SrLaCoO₄ [Cmcm, No. 63] / r2SCAN+U / elastic constant C11 286 GPa / elastic constant C12 90.1 GPa / elastic constant C13 113 GPa / elastic constant C22 293 GPa / elastic constant C23 95.0 GPa / elastic constant C33 283 GPa
Na2Zn3(SeO3)4 [C2/c] / r2SCAN / ⟨V_Bader⟩(Na) 8.9 Å³ / ⟨V_Bader⟩(Zn) 10.3 Å³ / ⟨V_Bader⟩(Se) 15.7 Å³ / ⟨V_Bader⟩(O) 15.6 Å³
Sc₂V₂C₃ [C2/m, No. 12] / r2SCAN / number of electrons in occupied 3d states per Sc atom 1.8 / number of electrons in occupied 3d states per V atom 3.8 / band center ε_3d − E_F of occupied V states -2.55 eV / number of electrons in occupied 2p states per C atom 3.4 / band center ε_2p − E_F of occupied C states -3.17 eV
KLiInAs2 [C2/m] / r2SCAN+rVV10 / formation energy per atom -0.58 eV atom⁻¹
farringtonite-type Co3(PO4)2 [P21/c] / r2SCAN+U / principal EFG component V_zz at the P site -1.00 ×10²¹ V/m² / (V_xx − V_yy)/V_zz at the P site 0.53
Cu₆ZnO₈ [Fm3̄m, No. 225] / r2SCAN / wavelength of the dip in reflectivity 600 nm / reflectance at the local minimum of the reflection spectrum 25 %
C₈H₁₀ClN₃O [P1̄, No. 2] / r2SCAN + spin-orbit coupling / valence-band spin splitting 0.00 meV / valence-band spin-splitting coefficient α 0.00 eV Å / spin-orbit-induced spin splitting in the conduction band 0.00 meV / conduction-band spin-splitting constant α 0.00 eV Å
AgPO3 [P21/c] / r2SCAN / bulk modulus K 50 GPa